Computed values

terbium magnesium nickel hydride (TbMgNiH4) (space group P213, no. 198) by DFT-r2SCAN (remark: 4f moments left out) -> magnetic moment 0.00 μ_B/atom
SrHgSbH (space group P-3m1, no. 164) by DFT-PBEsol -> theoretical VBM–CBM gap 0.00 eV
Sr(HF2)F (space group P4/nmm, no. 129) by DFT-HSE06 -> theoretical smallest direct gap 9.37 eV
intermetallic Zr6BePb2 (space group P-62m, no. 189) by DFT-PBE -> formation energy -0.20 eV/atom
CaAgCd (space group Pnma) by r2SCAN, for the best-conducting or the mean polarisation -> lowest plasmon excitation energy (polarization-averaged or polarized along the best-conducting direction) 8.36 eV
indium aluminum selenide (InAlSe3) (space group R3m, no. 160) by at 0 K, r2SCAN+rVV10 -> largest clamped electro-optic coefficient 6.74 pm/V, maximum clamped electro-optic figure of merit n³r 98.5 pm/V, clamped n³r/ε in the optimal direction (ε parallel to the applied field) 13.57 pm/V
Li2SiAs2 (space group I-42d, no. 122) by r2SCAN+rVV10 -> atomic volume 19.5 Å^3/atom
intermetallic Zr3Ru2Pd (space group Cmmm, no. 65) by DFT-PBE -> atomic volume 17.9 Å^3/atom
sodium scandium titanium oxide (NaScTi2O6) (space group Pmn21, no. 31) by DFT-r2SCAN -> ε_elec from r2SCAN 5.76
Cs2TlAsTe (space group C2/m) by DFT-r2SCAN -> magnetic moment 0.00 μ_B/atom
Cs2MgSiO4 (space group I-4, no. 82) by HSE06, on the structure from r2SCAN, of the electrons alone, at long wavelengths -> refractive index n (HSE06) 1.698, HSE06-calculated refractive-index anisotropy Δn 0.001
zinc beryllium fluoride (ZnBeF4) (space group Cmcm, no. 63) by r2SCAN, with polar phonons by Feynman's polaron -> Fröhlich polaron mass for electrons 1.406 m0